rhombohedral Cs2Pd3Hg5 [R-3m] by r2SCAN -> energy of formation -0.28 eV/atom
tetragonal VSb2 [I4/mcm], (1 0 1)-oriented surface by PBE -> surface energy 0.64 J/m2
Si(111) terminated with 2/3 SiH3 and 1/3 Cl under −2% strain by PBEsol -> grafting energy -0.181 eV per site
Pb solute in Ir under +0.3 GPa at T = 150 °C by VASP (PBE) (remark: positive pressure is hydrostatic tension) -> solute-vacancy binding energy 0.646 eV, exchange barrier 0.365 eV, solute's relaxation volume 7.63 Å³, log10 of the solute's D in cm²/s -37.09
WSe2:Nb (N_Nb = 10^20.51 cm⁻³, T_growth = 1100 °C, anion share = 0.55) by our DFT code (r2SCAN) (remark: an upper limit) -> log10 of the compensating charge per cm³ 12
Si: silicon with 2 Al and 1 P added, and 4 Si removed, in charge state −2, structure 3bbe54 by our DFT code (PBEsol) -> energy from the start -0.31 eV
tetragonal HoNi4P2 [P42/mnm] by r2SCAN (remark: 4f moments left out) -> net moment 0.00 μB/atom
tetragonal MgGaAlTe4 [I-4] by HSE06 -> computed least direct gap 2.55 eV